Computed values

Q: What does HSEsol give for Zn substituting for Al (site 2 of 2) in Hf4Nb2Al3C3 (C2/c) (1 in 6)?
A: The DOS near E$_{F}$ (about ±0.4 eV) is 0.280 states/eV per atom.

Q: What does DFT (r2SCAN) give for a neutral Y vacancy in YZnGa2 (P4/mmm) (32-atom cell)?
A: The DOS near E$_{F}$ (about ±0.4 eV) is 0.361 states/eV per atom.